Simulation summary

Within ωB97X-D3(BJ), gaseous NiS⁺ (quartet, cation of: nickel monosulfide) is found to have an interatomic distance d(Ni-S) of 2.082 angstrom.